## diamond cubic Si (Fd-3m), (In(Si) + Te(Si)) complex, charge +1, atom: Te with 3 Si at 2.59 Å and 1 In at 2.85 Å, part of the defect
HSE06 ΔSCF on r2SCAN geometries results
remark: such values missed their lab check, which had only other elements; one k-point can split like atoms by about 0.3 eV
core-level Te 3d binding-energy shift (relative to Te on Si's site at charge +2): -0.69 eV